First-principles data

FrYO2 in P6_3/mmc, N replacing O (N_O), 1 in 16
functional: HSE06
computed energy separation between the highest filled and lowest empty states: 1.958 eV
net μ_spin per cell: 1 Bohr magnetons
largest atomic spin magnetic moment: 0.782 Bohr magnetons

Ge7Si5 in Pm, neutral Si vacancy defect (Vac_Si) (site 4 of 5), 24-atom cell
functional: MS2
computed energy separation between the highest filled and lowest empty states: 0.000 eV

In3GaP2Sb2 in P1, Sn substituting for Sb (site 2 of 2), 1 in 8
functional: HSE06
computed energy separation between the highest filled and lowest empty states: 0.000 eV

In6GaAs5Sb2 in Cm, Pb replacing In (Pb_In) (site 1 of 6), 1 in 18
functional: r2SCAN
computed energy separation between the highest filled and lowest empty states: 0.000 eV

InAl3P3As in Pmm2, neutral antisite P on the In sublattice (P_In), 32-atom cell
functional: LDA
remark: doubtful: the k-points may have missed a band edge, or a crossing of bands
computed energy separation between the highest filled and lowest empty states: 0.117 eV

SnSi3 in Cm
functional: PBEsol
computed energy separation between the highest filled and lowest empty states: 0.093 eV

Hg4SSe3 in Pmn2_1, Cl replacing Se (Cl_Se) (site 1 of 2), 1 in 12
functional: SG4
computed energy separation between the highest filled and lowest empty states: 0.000 eV

In6GaAlP8 in R3m, neutral Li interstitial (Li_i), 48-atom cell
functional: HSE06
computed energy separation between the highest filled and lowest empty states: 0.000 eV

Tl2CuAsO4 in P2_1, neutral Tl vacancy defect (Vac_Tl) (3-fold site), 32-atom cell
functional: DD-RSH-CAM
computed energy separation between the highest filled and lowest empty states: 2.428 eV
net μ_spin per cell: 1 Bohr magnetons
largest atomic spin magnetic moment: 0.671 Bohr magnetons

PbSn2S3 in P-3m1, Ag replacing Pb (Ag_Pb), 1 in 4
functional: PBEsol
computed energy separation between the highest filled and lowest empty states: 0.000 eV

ZnGaBi in F-43m
functional: r2SCAN+SOC
computed energy separation between the highest filled and lowest empty states: 0.049 eV

In3P2As in C2, neutral P vacancy defect (Vac_P) (site 2 of 3), 36-atom cell
functional: HSE06
remark: doubtful: a missing or small moment may come from starting with too little spin, or none
computed energy separation between the highest filled and lowest empty states: 0.000 eV

chalcopyrite AgInSe2, Be substituting for Ag, 1/8 substitution
functional: PBEsol
computed energy separation between the highest filled and lowest empty states: 0.000 eV

LaScGeO5 in C2/c, Ba replacing La (Ba_La), 1 in 4
functional: DD-r2SCANH
computed energy separation between the highest filled and lowest empty states: 4.068 eV
net μ_spin per cell: 1 Bohr magnetons
largest atomic spin magnetic moment: 0.736 Bohr magnetons

geikielite (MgTiO3), Pd replacing Mg (Pd_Mg), 1 in 8
functional: PBEsol
computed energy separation between the highest filled and lowest empty states: 0.614 eV

K2NaFeO3 in Cmme, N replacing O (N_O) (next to 1 Fe), 1 in 12
functional: PBEsol
computed energy separation between the highest filled and lowest empty states: 0.180 eV

Al6C3N2 in R-3m, B replacing C (B_C) (4-fold site), 1 in 12
functional: PBEsol+D3(BJ)
computed energy separation between the highest filled and lowest empty states: 0.000 eV

NiTaO4 in I4_1md, neutral O vacancy defect (Vac_O) (next to 2 Ni and 1 Ta), 36-atom cell
functional: HSE06
remark: doubtful: the run may have ended in a false, metastable or unconverged electronic or spin state
computed energy separation between the highest filled and lowest empty states: 0.000 eV

Ga2B5N6As in Cm, neutral B vacancy defect (Vac_B) (site 3 of 5), 42-atom cell
functional: HSE06
computed energy separation between the highest filled and lowest empty states: 0.000 eV

BaCaAu2Sb2 in P-3m1, neutral Ca vacancy defect (Vac_Ca), 24-atom cell
functional: rMS-RPBEl
computed energy separation between the highest filled and lowest empty states: 0.000 eV

CdO in I4/mcm, Cl replacing O (Cl_O), 1 in 16
functional: r2SCAN+D3(BJ)
computed energy separation between the highest filled and lowest empty states: 0.000 eV

In7P4As2Sb in Cm
functional: LDA
computed energy separation between the highest filled and lowest empty states: 0.000 eV

CrAsSe in Pca2_1, neutral Se vacancy defect (Vac_Se), 24-atom cell
functional: r2SCAN
computed energy separation between the highest filled and lowest empty states: 0.143 eV

Sc6MoO12 in R-3, Mn replacing Sc (Mn_Sc), 1 in 18
functional: PBEsol
computed energy separation between the highest filled and lowest empty states: 0.881 eV

TaNbP2 in Pc, neutral Nb self-interstitial (Nb_i), 32-atom cell
functional: HSE06
computed energy separation between the highest filled and lowest empty states: 0.000 eV

Fr2AsCl5 in I4mm, neutral Cl vacancy defect (Vac_Cl) (site 2 of 2), 32-atom cell
functional: HSE06
computed energy separation between the highest filled and lowest empty states: 2.114 eV
net μ_spin per cell: 1 Bohr magnetons
largest atomic spin magnetic moment: 0.403 Bohr magnetons

PbSnSe2 in P-1
functional: MS-B86bl
computed energy separation between the highest filled and lowest empty states: 0.000 eV

Rb2LiTiCl6 in P-3m1
functional: HSE06
computed energy separation between the highest filled and lowest empty states: 2.565 eV
largest atomic spin magnetic moment: 0.865 Bohr magnetons

W3MoS5Te3 in Cm, neutral W vacancy defect (Vac_W) (site 3 of 3), 24-atom cell
functional: TASK
computed energy separation between the highest filled and lowest empty states: 0.190 eV

SrCuBi in P6_3/mmc, Cd replacing Cu (Cd_Cu), 1 in 8
functional: PBEsol
computed energy separation between the highest filled and lowest empty states: 0.000 eV

Ga7P2As3Sb2 in R3m, N substituting for P (site 1 of 2), 12.5% N
functional: PBEsol
computed energy separation between the highest filled and lowest empty states: 0.000 eV

AgTlGeF6 in P312, O replacing F (O_F), 5.56% O
functional: HSE12
computed energy separation between the highest filled and lowest empty states: 2.989 eV
net μ_spin per cell: 1 Bohr magnetons
largest atomic spin magnetic moment: 0.414 Bohr magnetons